Relaxed structures from a DFT study of Al(acac)I adsorbed on Al/Cu-terminated η2-CuAl(001) (axes b < c < a)

They can include metastable forms and reference structures, such as a clean host or a free molecule. Learned potentials proposed many of the starting structures, and made any amorphous part.

A slab (Al61C5Cu55H7IO2), relaxed in rev-vdW-DF2 with the first 80 atoms held:
131
Lattice="11.861 0 0 -5.7262 10.3872 0 0 0 30" pbc="T T F"
Al 3.222 1.439 6
Cu 5.719 1.651 6.026
Al -0.295 3.516 6
Cu 2.202 3.728 6.026
Al 8.048 5.594 6
Cu -1.315 5.806 6.026
Al 4.531 7.671 6
Cu 7.028 7.883 6.026
Al 1.013 9.749 6
Cu 3.511 9.961 6.026
Al 8.217 1.863 6.053
Al 4.699 3.94 6.053
Al 1.182 6.018 6.053
Al -2.335 8.095 6.053
Al 6.008 10.173 6.053
Cu 1.074 1.818 7.314
Cu 9.417 3.895 7.314
Cu 5.9 5.973 7.314
Cu 2.382 8.05 7.314
Cu -1.135 10.128 7.314
Cu 10.333 1.429 7.399
Cu 6.815 3.507 7.399
Cu 3.298 5.584 7.399
Cu -0.219 7.662 7.399
Cu -3.737 9.739 7.399
Al 5.745 1.694 8.638
Al 2.228 3.772 8.638
Al -1.29 5.849 8.638
Al 7.054 7.926 8.638
Al 3.536 10.004 8.638
Al 2.954 0.985 8.86
Al -0.563 3.063 8.86
Al 7.78 5.14 8.86
Al 4.263 7.217 8.86
Al 0.745 9.295 8.86
Al 0.163 0.276 9.083
Al 8.507 2.353 9.083
Al 4.989 4.431 9.083
Al 1.472 6.508 9.083
Al -2.046 8.586 9.083
Cu 7.436 0.541 10.321
Cu 3.919 2.618 10.321
Cu 0.401 4.696 10.321
Cu -3.116 6.773 10.321
Cu 5.227 8.851 10.321
Cu 4.834 0.152 10.406
Cu 1.317 2.229 10.406
Cu -2.201 4.307 10.406
Cu 6.143 6.384 10.406
Cu 2.625 8.462 10.406
Al 9.552 0.107 11.668
Cu 0.189 0.319 11.694
Al 2.686 0.531 11.72
Al 6.035 2.185 11.668
Cu 8.532 2.397 11.694
Al -0.832 2.608 11.72
Al 2.517 4.262 11.668
Cu 5.015 4.474 11.694
Al 7.512 4.686 11.72
Al -1 6.34 11.668
Cu 1.497 6.551 11.694
Al 3.995 6.763 11.72
Al -4.518 8.417 11.668
Cu -2.02 8.629 11.694
Al 0.477 8.841 11.72
Cu 7.404 0.486 12.982
Cu 3.886 2.564 12.982
Cu 0.369 4.641 12.982
Cu -3.148 6.718 12.982
Cu 5.195 8.796 12.982
Cu 4.802 0.097 13.067
Cu 1.284 2.175 13.067
Cu -2.233 4.252 13.067
Cu 6.111 6.33 13.067
Cu 2.593 8.407 13.067
Al 0.214 0.362 14.305
Al 8.557 2.44 14.305
Al 5.04 4.517 14.305
Al 1.523 6.595 14.305
Al -1.995 8.672 14.305
Al 5.799 1.761 14.548
Al 2.28 3.809 14.536
Al 7.117 7.994 14.524
Al 3.573 10.076 14.531
Al -1.317 5.871 14.604
Al 2.998 1.007 14.738
Al -0.551 3.069 14.694
Al 0.781 9.344 14.701
Al 7.773 5.227 14.773
Al 4.311 7.282 14.825
Cu 0.653 5.081 16.01
Cu 3.192 5.459 16.045
Cu -0.317 7.558 15.969
Cu 10.259 1.274 16.073
Cu 6.765 3.388 16.089
Cu -3.836 9.6 16.073
Cu 7.726 1.028 16.21
Cu 4.175 3.072 16.164
Cu 5.461 9.239 16.213
Cu -2.808 7.217 16.265
Al 0.601 1.018 17.122
Al 9.021 3.16 17.102
Al -1.622 9.322 17.098
Cu 3.04 1.158 17.226
Cu -0.428 3.225 17.165
Al 5.434 5.137 17.155
Al 1.718 7.232 17.224
Cu 0.808 9.519 17.166
Al 5.509 1.356 17.324
Cu 7.964 5.322 17.298
Al 6.819 7.518 17.323
Al 3.266 9.552 17.29
Al 2.045 3.458 17.429
Cu 4.266 7.279 17.439
Al -1.213 5.637 17.641
O 1.344 6.618 18.927
O 2.368 4.189 19.134
Al 3.04 5.933 19.214
C 0.022 6.084 19.356
H -0.744 8.083 19.704
C 1.269 3.948 20.011
C 0.224 4.8 20.067
H 1.657 1.847 20.206
C -0.607 7.139 20.256
H -1.595 6.803 20.609
C 1.465 2.729 20.842
H -0.576 4.522 20.759
H 0.029 7.348 21.133
H 0.586 2.533 21.469
H 2.348 2.856 21.491
I 3.98 6.206 21.547

A slab (Al61C5Cu55H7IO2), relaxed in rev-vdW-DF2 with the first 80 atoms held:
131
Lattice="11.861 0 0 -5.7262 10.3872 0 0 0 30" pbc="T T F"
Al 3.222 1.439 6
Cu 5.719 1.651 6.026
Al -0.295 3.516 6
Cu 2.202 3.728 6.026
Al 8.048 5.594 6
Cu -1.315 5.806 6.026
Al 4.531 7.671 6
Cu 7.028 7.883 6.026
Al 1.013 9.749 6
Cu 3.511 9.961 6.026
Al 8.217 1.863 6.053
Al 4.699 3.94 6.053
Al 1.182 6.018 6.053
Al -2.335 8.095 6.053
Al 6.008 10.173 6.053
Cu 1.074 1.818 7.314
Cu 9.417 3.895 7.314
Cu 5.9 5.973 7.314
Cu 2.382 8.05 7.314
Cu -1.135 10.128 7.314
Cu 10.333 1.429 7.399
Cu 6.815 3.507 7.399
Cu 3.298 5.584 7.399
Cu -0.219 7.662 7.399
Cu -3.737 9.739 7.399
Al 5.745 1.694 8.638
Al 2.228 3.772 8.638
Al -1.29 5.849 8.638
Al 7.054 7.926 8.638
Al 3.536 10.004 8.638
Al 2.954 0.985 8.86
Al -0.563 3.063 8.86
Al 7.78 5.14 8.86
Al 4.263 7.217 8.86
Al 0.745 9.295 8.86
Al 0.163 0.276 9.083
Al 8.507 2.353 9.083
Al 4.989 4.431 9.083
Al 1.472 6.508 9.083
Al -2.046 8.586 9.083
Cu 7.436 0.541 10.321
Cu 3.919 2.618 10.321
Cu 0.401 4.696 10.321
Cu -3.116 6.773 10.321
Cu 5.227 8.851 10.321
Cu 4.834 0.152 10.406
Cu 1.317 2.229 10.406
Cu -2.201 4.307 10.406
Cu 6.143 6.384 10.406
Cu 2.625 8.462 10.406
Al 9.552 0.107 11.668
Cu 0.189 0.319 11.694
Al 2.686 0.531 11.72
Al 6.035 2.185 11.668
Cu 8.532 2.397 11.694
Al -0.832 2.608 11.72
Al 2.517 4.262 11.668
Cu 5.015 4.474 11.694
Al 7.512 4.686 11.72
Al -1 6.34 11.668
Cu 1.497 6.551 11.694
Al 3.995 6.763 11.72
Al -4.518 8.417 11.668
Cu -2.02 8.629 11.694
Al 0.477 8.841 11.72
Cu 7.404 0.486 12.982
Cu 3.886 2.564 12.982
Cu 0.369 4.641 12.982
Cu -3.148 6.718 12.982
Cu 5.195 8.796 12.982
Cu 4.802 0.097 13.067
Cu 1.284 2.175 13.067
Cu -2.233 4.252 13.067
Cu 6.111 6.33 13.067
Cu 2.593 8.407 13.067
Al 0.214 0.362 14.305
Al 8.557 2.44 14.305
Al 5.04 4.517 14.305
Al 1.523 6.595 14.305
Al -1.995 8.672 14.305
Al 5.788 1.766 14.542
Al 2.264 3.836 14.53
Al -1.255 5.927 14.527
Al 3.552 10.089 14.54
Al 7.102 7.95 14.566
Al 2.973 1.034 14.717
Al 4.277 7.243 14.717
Al 0.748 9.348 14.734
Al -0.537 3.105 14.764
Al 7.84 5.184 14.766
Cu 3.214 5.438 16.04
Cu 5.45 9.252 16.021
Cu -3.837 9.626 16.02
Cu 10.303 1.25 16.121
Cu 6.734 3.395 16.083
Cu -0.292 7.512 16.07
Cu 7.724 0.988 16.205
Cu 4.192 3.082 16.183
Cu 0.66 5.121 16.182
Cu -2.881 7.258 16.252
Al 8.939 3.087 17.098
Al 5.425 5.211 17.149
Al 1.921 7.237 17.138
Al -1.614 9.32 17.067
Cu 3.071 1.143 17.175
Cu 4.343 7.354 17.182
Cu 0.856 9.449 17.216
Al 5.539 1.315 17.309
Cu -0.466 3.17 17.27
Al 1.957 3.3 17.266
Cu 7.847 5.371 17.281
Al -1.522 5.456 17.296
Al 0.556 0.773 17.526
Al 3.352 9.682 17.451
Al 6.849 7.787 17.558
O 6.436 8.71 19.186
O 3.833 9.714 19.273
Al 4.715 8.078 19.399
C -5.133 10.172 19.389
H -3.014 9.715 19.535
C 10.067 0.357 20.084
H 8.293 1.552 20.094
C -3.8 10.225 20.115
C 11.401 0.503 20.161
H 2.25 0.88 20.266
C 9.019 1.123 20.807
H -0.091 1.298 20.815
H -3.874 9.729 21.099
H 9.462 1.938 21.394
H 8.451 0.462 21.483
I 4.254 6.987 21.62

A slab (Al61C5Cu55H7IO2), relaxed in rev-vdW-DF2 with the first 80 atoms held:
131
Lattice="11.861 0 0 -5.7262 10.3872 0 0 0 30" pbc="T T F"
Al 3.222 1.439 6
Cu 5.719 1.651 6.026
Al -0.295 3.516 6
Cu 2.202 3.728 6.026
Al 8.048 5.594 6
Cu -1.315 5.806 6.026
Al 4.531 7.671 6
Cu 7.028 7.883 6.026
Al 1.013 9.749 6
Cu 3.511 9.961 6.026
Al 8.217 1.863 6.053
Al 4.699 3.94 6.053
Al 1.182 6.018 6.053
Al -2.335 8.095 6.053
Al 6.008 10.173 6.053
Cu 1.074 1.818 7.314
Cu 9.417 3.895 7.314
Cu 5.9 5.973 7.314
Cu 2.382 8.05 7.314
Cu -1.135 10.128 7.314
Cu 10.333 1.429 7.399
Cu 6.815 3.507 7.399
Cu 3.298 5.584 7.399
Cu -0.219 7.662 7.399
Cu -3.737 9.739 7.399
Al 5.745 1.694 8.638
Al 2.228 3.772 8.638
Al -1.29 5.849 8.638
Al 7.054 7.926 8.638
Al 3.536 10.004 8.638
Al 2.954 0.985 8.86
Al -0.563 3.063 8.86
Al 7.78 5.14 8.86
Al 4.263 7.217 8.86
Al 0.745 9.295 8.86
Al 0.163 0.276 9.083
Al 8.507 2.353 9.083
Al 4.989 4.431 9.083
Al 1.472 6.508 9.083
Al -2.046 8.586 9.083
Cu 7.436 0.541 10.321
Cu 3.919 2.618 10.321
Cu 0.401 4.696 10.321
Cu -3.116 6.773 10.321
Cu 5.227 8.851 10.321
Cu 4.834 0.152 10.406
Cu 1.317 2.229 10.406
Cu -2.201 4.307 10.406
Cu 6.143 6.384 10.406
Cu 2.625 8.462 10.406
Al 9.552 0.107 11.668
Cu 0.189 0.319 11.694
Al 2.686 0.531 11.72
Al 6.035 2.185 11.668
Cu 8.532 2.397 11.694
Al -0.832 2.608 11.72
Al 2.517 4.262 11.668
Cu 5.015 4.474 11.694
Al 7.512 4.686 11.72
Al -1 6.34 11.668
Cu 1.497 6.551 11.694
Al 3.995 6.763 11.72
Al -4.518 8.417 11.668
Cu -2.02 8.629 11.694
Al 0.477 8.841 11.72
Cu 7.404 0.486 12.982
Cu 3.886 2.564 12.982
Cu 0.369 4.641 12.982
Cu -3.148 6.718 12.982
Cu 5.195 8.796 12.982
Cu 4.802 0.097 13.067
Cu 1.284 2.175 13.067
Cu -2.233 4.252 13.067
Cu 6.111 6.33 13.067
Cu 2.593 8.407 13.067
Al 0.214 0.362 14.305
Al 8.557 2.44 14.305
Al 5.04 4.517 14.305
Al 1.523 6.595 14.305
Al -1.995 8.672 14.305
Al 5.776 1.755 14.523
Al 2.273 3.824 14.528
Al -1.238 5.912 14.5
Al 7.078 8.021 14.511
Al 3.572 10.078 14.536
Al 7.764 5.165 14.698
Al 4.281 7.256 14.74
Al 0.77 9.345 14.715
Al 2.984 1.01 14.778
Al -0.507 3.109 14.809
Cu -2.917 7.164 16.014
Cu -0.283 7.522 15.973
Cu 10.258 1.307 16.102
Cu 6.709 3.339 16.062
Cu 0.625 5.117 16.111
Cu 3.182 5.438 16.068
Cu -3.773 9.545 16.136
Cu 7.691 0.976 16.184
Cu 4.16 2.992 16.187
Cu 5.479 9.289 16.164
Al 0.585 0.975 17.138
Al 5.347 5.102 17.134
Al 5.45 1.141 17.244
Al 8.921 3.082 17.155
Cu 7.776 5.274 17.17
Cu 4.338 7.354 17.223
Cu 0.834 9.382 17.186
Cu 3.048 1.016 17.316
Al 2.011 3.333 17.315
Al -1.663 5.543 17.289
Al 6.815 7.521 17.261
Al 3.269 9.555 17.255
Cu -0.461 3.305 17.41
Al 1.827 7.098 17.354
Al -1.669 8.873 17.596
O -1.232 6.193 18.95
O 1.395 6.508 19.099
Al 0.221 5.061 19.191
C -1.415 7.623 19.347
H -3.516 7.292 19.786
C 1.072 7.596 19.958
C -0.182 8.093 20.018
H 3.101 8.267 20.141
C -2.611 7.663 20.292
H -2.802 8.697 20.619
H -0.322 8.939 20.699
C 2.232 8.03 20.78
H -2.437 7.037 21.185
H 1.982 8.911 21.385
I 0.449 4.089 21.514
H 2.54 7.211 21.452

A slab (Al61C5Cu55H7IO2), relaxed in rev-vdW-DF2 with the first 80 atoms held:
131
Lattice="11.861 0 0 -5.7262 10.3872 0 0 0 30" pbc="T T F"
Al 3.222 1.439 6
Cu 5.719 1.651 6.026
Al -0.295 3.516 6
Cu 2.202 3.728 6.026
Al 8.048 5.594 6
Cu -1.315 5.806 6.026
Al 4.531 7.671 6
Cu 7.028 7.883 6.026
Al 1.013 9.749 6
Cu 3.511 9.961 6.026
Al 8.217 1.863 6.053
Al 4.699 3.94 6.053
Al 1.182 6.018 6.053
Al -2.335 8.095 6.053
Al 6.008 10.173 6.053
Cu 1.074 1.818 7.314
Cu 9.417 3.895 7.314
Cu 5.9 5.973 7.314
Cu 2.382 8.05 7.314
Cu -1.135 10.128 7.314
Cu 10.333 1.429 7.399
Cu 6.815 3.507 7.399
Cu 3.298 5.584 7.399
Cu -0.219 7.662 7.399
Cu -3.737 9.739 7.399
Al 5.745 1.694 8.638
Al 2.228 3.772 8.638
Al -1.29 5.849 8.638
Al 7.054 7.926 8.638
Al 3.536 10.004 8.638
Al 2.954 0.985 8.86
Al -0.563 3.063 8.86
Al 7.78 5.14 8.86
Al 4.263 7.217 8.86
Al 0.745 9.295 8.86
Al 0.163 0.276 9.083
Al 8.507 2.353 9.083
Al 4.989 4.431 9.083
Al 1.472 6.508 9.083
Al -2.046 8.586 9.083
Cu 7.436 0.541 10.321
Cu 3.919 2.618 10.321
Cu 0.401 4.696 10.321
Cu -3.116 6.773 10.321
Cu 5.227 8.851 10.321
Cu 4.834 0.152 10.406
Cu 1.317 2.229 10.406
Cu -2.201 4.307 10.406
Cu 6.143 6.384 10.406
Cu 2.625 8.462 10.406
Al 9.552 0.107 11.668
Cu 0.189 0.319 11.694
Al 2.686 0.531 11.72
Al 6.035 2.185 11.668
Cu 8.532 2.397 11.694
Al -0.832 2.608 11.72
Al 2.517 4.262 11.668
Cu 5.015 4.474 11.694
Al 7.512 4.686 11.72
Al -1 6.34 11.668
Cu 1.497 6.551 11.694
Al 3.995 6.763 11.72
Al -4.518 8.417 11.668
Cu -2.02 8.629 11.694
Al 0.477 8.841 11.72
Cu 7.404 0.486 12.982
Cu 3.886 2.564 12.982
Cu 0.369 4.641 12.982
Cu -3.148 6.718 12.982
Cu 5.195 8.796 12.982
Cu 4.802 0.097 13.067
Cu 1.284 2.175 13.067
Cu -2.233 4.252 13.067
Cu 6.111 6.33 13.067
Cu 2.593 8.407 13.067
Al 0.214 0.362 14.305
Al 8.557 2.44 14.305
Al 5.04 4.517 14.305
Al 1.523 6.595 14.305
Al -1.995 8.672 14.305
Al 5.779 1.758 14.534
Al 2.273 3.853 14.542
Al -1.215 5.872 14.543
Al 7.042 7.995 14.54
Al 3.582 10.075 14.53
Al 2.989 1.039 14.748
Al 7.785 5.144 14.688
Al 4.26 7.276 14.746
Al -0.505 3.093 14.758
Al 0.771 9.347 14.756
Cu -2.891 7.139 15.936
Cu 6.703 3.364 16.049
Cu -3.797 9.595 16.03
Cu 10.23 1.305 16.076
Cu 3.267 5.434 16.103
Cu -0.339 7.542 16.052
Cu 7.668 0.971 16.192
Cu 4.18 3.048 16.198
Cu 0.648 5.167 16.235
Cu 5.514 9.308 16.22
Al 0.577 1.008 17.101
Al 8.916 3.105 17.135
Cu 7.873 5.273 17.127
Al 1.92 7.23 17.076
Cu 3.02 1.103 17.245
Cu 4.453 7.374 17.236
Al 5.442 1.198 17.28
Cu -0.509 3.273 17.26
Al 1.989 3.383 17.31
Cu 0.781 9.407 17.263
Al 3.295 9.599 17.293
Al 5.439 5.116 17.357
Al -1.539 5.624 17.487
Al 7.017 7.684 17.451
Al -1.828 9.052 17.503
O -3.946 7.624 19.133
C -2.497 8.065 19.239
Al 7.635 5.801 19.396
H -0.496 7.202 19.396
C -1.544 6.882 19.453
C -1.757 5.8 20.317
H -3.098 9.868 20.287
I 5.318 4.978 20.352
C -2.451 8.992 20.451
H -0.758 3.924 20.558
H 0.342 5.342 20.561
O 8.889 5.384 20.611
H -1.424 9.356 20.612
C -0.643 4.974 20.874
H -2.787 8.476 21.368
H -0.707 4.991 21.974

A slab (Al61C5Cu55H7IO2), relaxed in rev-vdW-DF2 with the first 80 atoms held:
131
Lattice="11.861 0 0 -5.7262 10.3872 0 0 0 30" pbc="T T F"
Al 3.222 1.439 6
Cu 5.719 1.651 6.026
Al -0.295 3.516 6
Cu 2.202 3.728 6.026
Al 8.048 5.594 6
Cu -1.315 5.806 6.026
Al 4.531 7.671 6
Cu 7.028 7.883 6.026
Al 1.013 9.749 6
Cu 3.511 9.961 6.026
Al 8.217 1.863 6.053
Al 4.699 3.94 6.053
Al 1.182 6.018 6.053
Al -2.335 8.095 6.053
Al 6.008 10.173 6.053
Cu 1.074 1.818 7.314
Cu 9.417 3.895 7.314
Cu 5.9 5.973 7.314
Cu 2.382 8.05 7.314
Cu -1.135 10.128 7.314
Cu 10.333 1.429 7.399
Cu 6.815 3.507 7.399
Cu 3.298 5.584 7.399
Cu -0.219 7.662 7.399
Cu -3.737 9.739 7.399
Al 5.745 1.694 8.638
Al 2.228 3.772 8.638
Al -1.29 5.849 8.638
Al 7.054 7.926 8.638
Al 3.536 10.004 8.638
Al 2.954 0.985 8.86
Al -0.563 3.063 8.86
Al 7.78 5.14 8.86
Al 4.263 7.217 8.86
Al 0.745 9.295 8.86
Al 0.163 0.276 9.083
Al 8.507 2.353 9.083
Al 4.989 4.431 9.083
Al 1.472 6.508 9.083
Al -2.046 8.586 9.083
Cu 7.436 0.541 10.321
Cu 3.919 2.618 10.321
Cu 0.401 4.696 10.321
Cu -3.116 6.773 10.321
Cu 5.227 8.851 10.321
Cu 4.834 0.152 10.406
Cu 1.317 2.229 10.406
Cu -2.201 4.307 10.406
Cu 6.143 6.384 10.406
Cu 2.625 8.462 10.406
Al 9.552 0.107 11.668
Cu 0.189 0.319 11.694
Al 2.686 0.531 11.72
Al 6.035 2.185 11.668
Cu 8.532 2.397 11.694
Al -0.832 2.608 11.72
Al 2.517 4.262 11.668
Cu 5.015 4.474 11.694
Al 7.512 4.686 11.72
Al -1 6.34 11.668
Cu 1.497 6.551 11.694
Al 3.995 6.763 11.72
Al -4.518 8.417 11.668
Cu -2.02 8.629 11.694
Al 0.477 8.841 11.72
Cu 7.404 0.486 12.982
Cu 3.886 2.564 12.982
Cu 0.369 4.641 12.982
Cu -3.148 6.718 12.982
Cu 5.195 8.796 12.982
Cu 4.802 0.097 13.067
Cu 1.284 2.175 13.067
Cu -2.233 4.252 13.067
Cu 6.111 6.33 13.067
Cu 2.593 8.407 13.067
Al 0.214 0.362 14.305
Al 8.557 2.44 14.305
Al 5.04 4.517 14.305
Al 1.523 6.595 14.305
Al -1.995 8.672 14.305
Al 5.757 1.779 14.503
Al 2.261 3.832 14.51
Al -1.257 5.914 14.537
Al 7.101 7.99 14.534
Al 3.605 10.083 14.521
Al 7.805 5.186 14.724
Al 4.296 7.245 14.724
Al 2.989 1.041 14.753
Al -0.54 3.094 14.778
Al 0.771 9.345 14.82
Cu 7.662 0.932 16.023
Cu 6.73 3.363 16.048
Cu 3.203 5.414 16.037
Cu -0.311 7.52 16.084
Cu -3.809 9.611 16.068
Cu 10.209 1.278 16.221
Cu 4.173 3.051 16.172
Cu 0.629 5.098 16.172
Cu -2.861 7.238 16.182
Cu 5.483 9.282 16.162
Al 5.405 5.138 17.089
Al 1.873 7.165 17.105
Al -1.605 9.317 17.139
Al 0.631 0.95 17.216
Cu 7.835 5.358 17.205
Cu 4.342 7.318 17.201
Cu 3.094 1.145 17.269
Al 5.584 1.36 17.343
Al 8.795 3.128 17.292
Cu -0.519 3.191 17.311
Al 1.976 3.358 17.292
Al -1.555 5.44 17.299
Al 6.799 7.574 17.331
Al 3.259 9.491 17.261
Cu 0.837 9.438 17.423
Al 10.025 1.244 18.816
O 3.267 10.14 18.995
O 8.636 2.425 19.091
C 1.804 9.984 19.265
H 6.717 4.16 19.612
C 6.917 0.855 19.713
C 7.402 2.127 19.677
H 2.129 7.947 19.94
H 5.97 0.727 20.246
C 6.763 3.311 20.317
C 1.672 8.881 20.302
I 0.023 0.878 20.535
H 0.61 8.683 20.514
H 5.749 3.077 20.667
H 7.37 3.647 21.175
H 2.178 9.16 21.244
